Calculated properties

Be1 F5 In1 (P$\bar{1}$), (01$\bar{1}$) surface plane, against: InP by band alignment (HSE06, as a correction to r2SCAN+rVV10) -> HSE06 CBO vs. InP at the lowest-energy facet -0.36 eV, HSE06 hole injection barrier from InP at the lowest-energy surface 6.67 eV, HSE06 limiting barrier height for carriers from InP -0.36 eV
Be2 F7 In1 (P2$_{1}$), (001) surface plane, against: InP by band alignment (HSE06, as a correction to r2SCAN+rVV10) -> HSE06 CBO vs. InP at the lowest-energy facet 0.63 eV, HSE06 hole injection barrier from InP at the lowest-energy surface 6.30 eV, HSE06 limiting barrier height for carriers from InP 0.63 eV